one-shot HSE06 on r2SCAN+rVV10 orbitals and geometries run on unsupported (111) nanosheet comprising 5 cationic layers of orthorhombic Pca21-ZrO2, polar axis c, with 2 H2O taken up on each face and 1 × (H⁺ taken off on the positive face and H⁺ added on the negative face) per 46 Å² cell (remark: not checked against measurements; sensitive to the arrangement of H; the k-mesh can miss a band edge) finished: electron affinity χ of the positively poled surface, referenced to the bulk conduction band minimum = 1.24 eV, electron affinity from the bulk CBM at the negative polar surface = 1.72 eV
r2SCAN ΔSCF on r2SCAN+rVV10 geometries run on pristine Co(0001), surface Co atom (bonded to 9 Co, and to C of the adsorbate; level with the adsorbate-free surface's top heavy atom; one of 3 alike) beside the adsorbed product of the step SiMe3* → SiMe2* + Me* (earlier: SiMe3(NMe2) dissociates at its bond to NMe2), coverage 1.19 per nm² (remark: its lab check passed, but had no case like this; its calibration, in a metal, may not carry over; the product may have lower forms; about the mean of a spin-split line) finished: Co 2p3/2 BE (vs. EF, one-point calibration to experiment) = 778.34 eV
PBEsol on r2SCAN geometries run on F-Si(100)(2×1) with one Si-F bond on each dimer atom, one impact of a neutral 35 eV Ar atom, incident along the normal, aimed at a point 0.1 Å from the highest Si atom, on a line that passes 0.59 Å from F 1.5 Å above the top and 0.10 Å from Si at the top, slab at 0 K (remark: not checked against measurements; one trajectory, not a mean) finished: E_final − E_initial (relaxed slab + outgoing species at rest vs. untouched slab + free projectile) = 3.07 eV
HSE06 hybrid DFT run on monoclinic HfO2, nearest-neighbor N_i–N_i pair, in its lowest form at each charge (remark: not checked against measurements) finished: relaxation volume of the defect with charge 0 = 11.4 Å3, rate of change of formation energy with (001) in-plane biaxial tensile strain at charge 0 = -114 meV/%, slope of defect formation energy vs. axial tensile strain, uniaxial stress in the [100] direction, q = 0 = -39 meV/%
LAK on r2SCAN geometries run on amorphous InGaZnO4 of low density (4.75 g/cm³), O atom (bonded to 2 In and 1 Ga at 1.82 to 2.11 Å) (the higher in coupling of 2 such), defect-free, quenched sample 5 (remark: such values missed their lab check; a learned potential made the glass) finished: nuclear quadrupole coupling constant C_Q of ¹⁷O = 4.69 MHz
PBE0-D3(BJ)//ωB97X-D3(BJ) run on gas-phase oxidative addition IrCp(CO) + HCl → IrHCpCl(CO) (remark: the same calculation in ωB97M-V missed its lab check on activation energies; strong spin-orbit coupling is left out) finished: H(TS) − H(separated reactants) at 298 K on the triplet (S = 1) surface = 7.3 kJ/mol
rev-vdW-DF2 run on adsorbed CH2CNH on Ni/Si-terminated NiSi(111) (remark: this method missed its lab check) finished: adsorption energy E_ads (negative = bound) = -2.66 eV, formation energy taking CH4(g), NH3(g) and H2(g) as reference states = 1.65 eV
DD-PBE0 on HSE06 geometries run on alpha-Al2O3 in R-3c, C on Al's site next to N on O's site, charge +1, spin 1/2, about C1 symmetry, nucleus: Al with 5 O at 1.84 to 1.97 Å and 1 N at 2.05 Å, 2.05 Å from the atom with the most spin (remark: this charge is never the stable one; the isotropic part lacks core polarization) finished: isotropic hyperfine parameter a for ²⁷Al = -13.7 MHz, ²⁷Al anisotropic hyperfine constant b (A∥ = a + 2b) = 1.35 MHz
HSE06 hybrid DFT run on quartz (SiO2) in P3221, N_i center, charge 0, spin 1/2, about C1 symmetry, nucleus: Si with 4 O at 1.61 Å, 4.23 Å from the atom with the most spin (remark: the isotropic part lacks core polarization) finished: ²⁹Si isotropic hf coupling (Axx + Ayy + Azz)/3 = -0.57 MHz, anisotropic ²⁹Si hyperfine constant b (A∥ = a + 2b) = -0.19 MHz
harmonic transition-state theory on optB88-vdW//rev-vdW-DF2 run on decomposition step of surface-bound cyclic CH(CH2CH3)CH2CH2CH2CH2 to cyclic C(CH2CH3)CH2CH2CH2CH2 plus adsorbed H on Ru(10-11) (remark: the same calculation in rev-vdW-DF2 missed its lab check on barriers) finished: log10(k1/s⁻¹), forward step, T = 200 °C = 5.7, log10(k1/s⁻¹), forward step, T = 300 °C = 6.8, log10(k1/s⁻¹), forward step, T = 400 °C = 7.5, lg(k_rev/s⁻¹) at 300 °C, site-normalised, unit coverages = 6.7, common logarithm of the reaction probability per molecule striking the surface from the gas at 300 °C = -0.9
optB88-vdW//rev-vdW-DF2 run on reaction Mo(PhEt)2(g) + 2 chd(g) → Mo(s) + 2 cyclo[C(CHCH2)CHCHCHCHCH](g) + 2 cyclo[CH2CH2CH2CH2CHCH](g), PhEt: ethylbenzene, chd: 1,3-cyclohexadiene (remark: this method missed its lab check, putting depositions too far uphill) finished: reaction energy from total electronic energies = -1.28 eV, reaction free energy at 200 °C with each gas at 1 bar = -2.19 eV, reaction free energy at 300 °C with each gas at 1 bar = -2.38 eV, reaction free energy at 400 °C with each gas at 1 bar = -2.57 eV
transition-state theory on rev-vdW-DF2//r2SCAN+rVV10 run on amorphous Si3N4 film surface with NH2 and NH site densities of 4.3 and 4.3 nm⁻², respectively, TiI4 adsorbed, 1.16 nm² cell (remark: not checked against measurements; one patch of a glass that a learned potential made; the slab has a lower form) finished: Arrhenius desorption activation energy of the intact molecule at 250 °C = 1.00 eV, 150 °C rate constant for desorption as the intact molecule, as log10(k/s⁻¹) = 6.0, 250 °C rate constant for desorption as the intact molecule, as log10(k/s⁻¹) = 8.3, 350 °C rate constant for desorption as the intact molecule, as log10(k/s⁻¹) = 9.8, 450 °C rate constant for desorption as the intact molecule, as log10(k/s⁻¹) = 10.9
transition-state theory on ωB97M(2)//PBE0-D3(BJ) with Lindemann falloff run on gas-phase reaction Al(Me-amd)(C2H5)2 → AlH(Me-amd)(C2H5) + C2H4, Me-amd: N,N'-dimethylacetamidinate (remark: the same calculation in ωB97M-V missed its lab check on main-group rates) finished: log₁₀ of the unimolecular rate constant k_uni (s⁻¹) at 300 °C in 100 Pa of N2 = -6.3
PBEsol ΔSCF on HSE06 geometries run on SiO2 on polar GaN surfaces, O atom (bonded to 2 Si at 1.61 to 1.63 Å with an angle of 143°; 4.8 Å from the defect's centre; 3.2 Å into the amorphous SiO2 from the interface at the Ga face (0001) of GaN) at an O vacancy (charge 0; 1.2 Å into the amorphous SiO2 from the interface at the Ga face (0001) of GaN) in a stack (remark: atoms' shifts narrowly missed their lab check; one small model of the interface) finished: change in the same atom's O 1s binding energy on introducing the defect = 0.05 eV, O 1s chemical shift due to initial-state effects, relative to the same atom in the defect-free system = 0.10 eV, final-state component of the O 1s CLS vs. the same atom in the defect-free cell = -0.05 eV
RPBE//rev-vdW-DF2 run on BHOC(CH3)(CHC(CH3)(O)) adsorbed on Rh(211) (remark: the same calculation in rev-vdW-DF2 missed its lab check; a bond is so stretched that an adsorbate may be little more than its pieces; some starts fell apart, so it may be short-lived) finished: formation energy ΔEf with respect to gaseous BH3, H2O, CH4 and H2 = 4.22 eV
ωB97M-V/SMD//B3LYP-D4 run on Si–O bond cleavage in Si(OSiH3)2Cl-OSiH3 (a cluster model of SiO2) by HF together with H3O⁺ in aqueous solution, 3 further explicit waters, etchant at 1 mol/L, its parts already together, associative path (remark: this method missed its lab check) finished: overall free-energy barrier ΔG‡ (25 °C, largest climb from the reactants or any earlier minimum) = 68.7 kJ/mol, log10 of the Eyring rate constant per bond (s⁻¹) at 25 °C and 1 M preassociated etchant = 0.8
r2SCAN meta-GGA run on amorphous mixed oxide of indium, gallium and zinc in the atomic proportions 1:4:1, Ga atom (neighbours O at 1.93, 1.97, 1.98, 2.02 and 2.34 Å; H at 1.62 Å; nearest metal Ga at 2.83 Å; 1.62 Å from the defect) at interstitial H (charge -1; as H on metal; nearest metals Ga at 1.6 Å, Ga at 2.2 Å, Ga at 3.2 Å, Ga at 3.3 Å and In at 3.4 Å) (remark: such values missed their lab check; a learned potential made the glass; usually not the lowest form at this charge; includes a lasting rearrangement of the glass; the sign means little, as η is near 1) finished: nuclear quadrupole coupling constant C_Q of ⁷¹Ga = 23.5 MHz, EFG asymmetry parameter η = 0.94
transition-state theory on r2SCAN+rVV10 run on hydrogenated amorphous SiC with 42 atomic percent hydrogen (simulated as Si40C44H60), reaction Si-H + H2O → Si-OH + H2 of one molecule with one Si-H bond, at one 1.48 Å bond picked as typical, with the attacked Si bonded to H at 1.48, C at 1.85, C at 1.87 and C at 1.89 Å, and the leaving H to 1 Si (remark: not checked against measurements; the glass is a bond-switching model; may be several orders of magnitude too high; no tunnelling or back reaction) finished: log10 of the rate constant in s⁻¹ from the pre-reaction complex at 25 °C = -24.8, base-10 logarithm of the per-bond reaction rate in s⁻¹ under equilibrium with the gas phase (p = 1 bar, T = 25 °C) = -26.7
r2SCAN on HSE06 geometries run on wurtzite AlN in P63mc, interstitial H next to interstitial N, charge -1, spin 1/2, about Cs symmetry, nucleus: N with 4 Al at 1.82 to 2.00 Å, 2.34 Å from the atom with the most spin (remark: this charge is never the stable one; in a test radical the isotropic part was over 25% off the all-electron value) finished: ¹⁴N isotropic hyperfine coupling constant = 30.5 MHz, dipolar hyperfine coupling T of ¹⁴N (A∥ = A_iso + 2T) = 6.23 MHz
LAK on r2SCAN geometries run on amorphous In-Ga-Zn oxide (In:Ga:Zn = 3:1:2), In atom (bonded to 5 O; 3.38 Å from the defect) at an O vacancy holding one H (charge +1; as H on metal; the missing O was bonded to 2 In, 1 Ga and 1 Zn; nearest metals Zn at 2.0 Å, In at 2.1 Å, Ga at 2.3 Å, In at 2.5 Å and Zn at 3.2 Å) (remark: such values missed their lab check, which had only other elements; a learned potential made the glass) finished: ¹¹⁵In nuclear quadrupole coupling constant (C_Q) = 111 MHz